Simulation summary

LaIrCoSi2 (lanthanum iridium cobalt silicide) (I-4m2) | r2SCAN | enthalpy of formation: -0.91 eV atom⁻¹
In2Ga3N3Sb2 (R3m) | PBEsol | cell volume per atom: 18.0 Å³/atom